Simulation summary

trigonal Al₃NiFe₂ (P3̄m1, no. 164) by PBE (remark: doubtful: it includes the strain energy of another functional's geometry) → mixing enthalpy with respect to Pm3̄m FeAl and Pm3̄m NiAl -18.19 meV atom⁻¹